Calculated properties

1. ZnO, nitrogen–vacancy defect pair (N_O–V_Zn), Cs geometry, charge q = -2: HSE06 at r2SCAN's lattice mean distance from N to 3 Zn neighbours (for the defect's N) 1.909 Å